Computed values

Ti₄InPb in C2/m, superlattice, 2/2 stacking by r²SCAN -> mean nearest-neighbour (NN) distance of lead for a coordination number of 10 2.967 Å, mean nearest-neighbour (NN) distance of indium for a coordination number of 10 2.946 Å